First-principles data

formula	space group	case	functional	remark	substitution energy [eV]
GaAlAsSb	P3m1, no. 156	substitutional tin impurity at the gallium site (SnGa), substituted fraction x = 1/9	PBE+D3	doubtful: it includes the strain energy of another functional's geometry	0.65
GaAl5N6	P31m, no. 157	substitutional magnesium impurity at the aluminum site (MgAl) (site 1 of 2), substituted fraction x = 1/15	DFT-PBE	-	3.29
Ge7Si5	P1, no. 1	substitutional bismuth impurity at the germanium site (BiGe) (next to 3 Ge and 1 Si), substituted fraction x = 1/21	DFT (r2SCAN)	-	1.65
Ga4TeSe2S	P3m1, no. 156	substitutional lead impurity at the gallium site (PbGa) (site 2 of 4), substituted fraction x = 1/16	r2SCAN+D3(BJ)	-	1.61
HfTaNbC3	P-3m1	Ti substituting for Hf, 1 in 6	DFT-PBE	-	0.37
ZrOS (zirconium oxide sulfide)	P213, no. 198	substitutional chlorine impurity at the oxygen site (ClO), substituted fraction x = 1/8	DFT (LDA)	-	4.97
In3Al5P8	Cm, no. 8	substitutional gallium impurity at the aluminum site (GaAl) (site 4 of 5), substituted fraction x = 1/10	PET-OMat-S (machine-learned potential)	-	0.45
α-quartz beryllium difluoride	P3121, no. 152	substitutional aluminum impurity at the beryllium site (AlBe), substituted fraction x = 1/9	DFT (LDA)	doubtful: it includes the strain energy of another functional's geometry	2.53
CdMg3O4	Amm2	Ag substituting for Cd, 1 in 4	PET-OMat-S (machine-learned potential)	-	2.65
Si2CGe	Pmn21, no. 31	substitutional gallium impurity at the silicon site (GaSi) (4-fold site), substituted fraction x = 1/16	MACE-MPA-0 (machine-learned potential)	-	-0.25
La2Pt3AuSi4	C2, no. 5	substitutional aluminum impurity at the silicon site (AlSi) (site 1 of 2), substituted fraction x = 1/12	MACE-MPA-0 (machine-learned potential)	-	-0.17
Ag2ZnSiO4	Pc, no. 7	substitutional germanium impurity at the silicon site (GeSi), substituted fraction x = 1/4	r2SCAN+rVV10	doubtful: it includes the strain energy of another functional's geometry	3.76